diamond cubic silicon in Fd-3m, interstitial Ta (Ta_{i}) diffusion, path: the lowest for long-range travel, charge +1 / HSE06 hybrid DFT (remark: the same calculation in r2SCAN missed its lab check) / volume of migration, defined as +∂Em/∂p: 12.6 Å³ / biaxial strain sensitivity of the activation energy for migration, (001) plane, tension positive, signed minimum over orientations: -141 meV/% / strain derivative of the migration barrier for biaxial strain in the (001) plane (tensile positive), maximum over orientations: -70 meV/% / lower limit over orientations of the slope of hopping barrier versus tensile strain, uniaxial loading along [110]: -109 meV/% / highest change in migration barrier per unit tensile strain over all orientations, uniaxial stress along [110]: 22 meV/%